Simulation summary

With r2SCAN, we obtain for Ca5Si2N6 [C2/c] (at 300 K) a median free path of the heat carriers of 3.4 nm, a median group velocity v_g of the heat carriers of 2.4 km s⁻¹ and a median heat-carrier lifetime of 1.6 ps.

With r2SCAN+U, we obtain for monoclinic Zn2Mn(PO4)2 [#14] a vib. free energy (50 K) of 84 meV/atom, a vib. free energy (100 K) of 82 meV/atom, a vib. free energy (200 K) of 73 meV/atom, a vib. free energy (298 K) of 57 meV/atom, a vib. free energy (600 K) of -25 meV/atom and a vib. free energy (1000 K) of -186 meV/atom.

With r2SCAN, we obtain for orthorhombic BaCuTiS3 [#63] (remark: without LO-TO splitting) a highest phonon wavenumber at q = 0 (without LO–TO splitting) of 322 1/cm.

With r2SCAN+rVV10, we obtain for Ga2Te5 [I4/m] (at 300 K) a cubic anharmonic force as a percentage of the harmonic force at classical thermal displacements of 18, a percent of heat-carrying phonon scattering due to four-phonon processes of 7 and a coherence contribution to lattice thermal conductivity in percent of 2.